Computed values

Compound & Symmetry & Method & Remark & Result \\
\hline
monoclinic NaLiI$_2$O$_6$ & Pc, no. 7 & MACE-MPA-0 (machine-learned potential) & without LO-TO splitting & highest Γ-point phonon frequency 778 cm-1 \\
rhombohedral MgPbO$_3$ & R3c, no. 161 & DFT (PBEsol) & - & average electron effective mass 0.27 mₑ \\